DFT results

Compound; System; Functional; Remark; Result
interstitial oxygen near the interface between amorphous SiO₂ and the underlying amorphous InGaZnO₄; 3.7 Å into the amorphous InGaZnO4 from interface 1, bonded to 1 O at charge +2, bonded to 2 Ga + 1 In at charge -2; DFT-HSE06; "one site in one model; a metastable level; the glass itself may hold the carrier; includes a wider rearrangement of the stack; not converged with the cell's size; its depth differs with its charge; this method missed its lab check; includes rebonding"; "E − EV of amorphous InGaZnO₄ for the vertical +1 → +2 transition 0.01 eV; lattice relaxation energy following the vertical +1 → +2 transition 2.11 eV; configuration-coordinate difference ΔQ between the +2 and +1 charge states 10.9 amu^½ Å"
zinc on the hafnium site near the interface of a-HfO₂ on a-InGaZnO₄; 0.5 Å into the amorphous HfO2 from interface 2, at a site bonded to 8 O; DFT-HSE06; "one site in one model; a metastable level; this method missed its lab check; includes rebonding"; "E − EV of amorphous InGaZnO₄ for the vertical -1 → -2 transition 3.33 eV; lattice relaxation energy following the vertical -1 → -2 transition 1.55 eV; E − EV of amorphous InGaZnO₄ for the vertical -2 → -1 transition 0.38 eV; lattice relaxation energy following the vertical -2 → -1 transition 1.41 eV; configuration-coordinate difference ΔQ between the -1 and -2 charge states 12.9 amu^½ Å"